Calculated properties

* hydroxylated wurtzite ZnO(0001) (5.6 bridging OH/nm²), Zn atom (in C2H5OZn; bonded to O, and to 2 O of the surface) of the adsorbed product of the step O-ZnEt* + N2O → O-Zn(OEt)* + N2 (earlier: ZnEt2 binds at O-H and loses Et as C2H6), adsorbed at an areal density of 0.92/nm²: PBEsol ΔSCF on r2SCAN+rVV10 geometries (remark: not checked against measurements; the slab has an unscreened polarization field; the product may have lower forms) core-level Zn 2p3/2 binding-energy shift (relative to Zn bonded to 2 C in gaseous ZnEt2) -3.65 eV